[DFT (r2SCAN)] Al2GaPdSc3Ge2 (Amm2, #38): plasma energy = 3.00 eV, rms band velocity at the Fermi level = 3.90 ×10⁵ m/s, ρλ = 22.5 ×10⁻¹⁶ Ω m², lowest free-carrier plasma energy = 2.58 eV, maximum plasma energy ħω_p = 3.23 eV, ρλ product along the best axis = 19.5 ×10⁻¹⁶ Ω m²
[DFT (r2SCAN)] ScZn2AsO6 (C2/c, #15): DOS effective mass md* of the conduction band = 0.38 mₑ, CB effective density of states at room temperature = 5.8e+18 cm⁻³, spacing of the two lowest CBs = 1.37 eV, effective hole mass = 3.0 mₑ, mdh* = 11 mₑ, effective density of states for holes at room temperature = 8.7e+20 cm⁻³
[DFT (r2SCAN)] Zr4Rh3Ir (I4/mmm), 193Ir Mössbauer spectrum: isomeric shift of iridium referred to Ir metal = 2.15 mm/s
[r2SCAN+rVV10] C14H13CuN2O6P (P-1, #2): N 2p orbital occupancy per atom = 3.6, occupied N 2p band centre relative to the VBM = -5.27 eV, H 1s orbital occupancy per atom = 0.6, occupied H 1s band centre relative to the VBM = -6.15 eV, Cu 3d orbital occupancy per atom = 9.2, occupied Cu 3d band centre relative to the VBM = -1.98 eV
[r2SCAN+rVV10] GaUCl6 (C2/m): distance between the nearest uranium and chlorine atoms = 2.52 Å, distance between the nearest gallium and chlorine atoms = 2.87 Å
[DFT (r2SCAN)] Pd5YP2 (Immm, #71): reflectivity for light of wavelength 450 nm = 41 %, reflectivity for light of wavelength 550 nm = 47 %, reflectivity for light of wavelength 633 nm = 53 %, reflectivity for light of wavelength 650 nm = 54 %
[DFT (r2SCAN)] NaLiZn3O4 (Cm): bulk modulus = 95 GPa
[DFT (r2SCAN)] OsLaSr2O6 (P21/c, #14): principal EFG component Vzz at the Sr site = -5.11 ×10²¹ V/m², asymmetry parameter of the electric field gradient at Sr = 0.23, absolute value of eQV_zz/h at the strontium nucleus = 37.7 MHz, highest Sr NQR frequency = 6.26 MHz, principal EFG component Vzz at the La site = 3.69 ×10²¹ V/m², asymmetry parameter of the electric field gradient at La = 0.46